First-principles data

Within r²SCAN, In6GaP5As2 in Cm is found to have a calculated max. energy gap near EF of 0.356 eV and a calculated HOMO-LUMO gap of 0.356 eV.

A neutral gallium-site vacancy (site 3 of 3) in Ga3Al5P5As3 in Cm (32-atom cell, μi = μi(pure element)) was studied in MACE-MPA-0 (machine-learned potential), where its formation enthalpy equals 3.1 eV.

A sheet of CdI2 was studied in vdW-DF2, where its electron affinity χ equals 4.3 eV.

Within r²SCAN, Zn7S5SeTe in R3m is found to have a lattice parameter along the a axis of 3.911 angstrom and a unit-cell parameter c of 67.32 angstrom.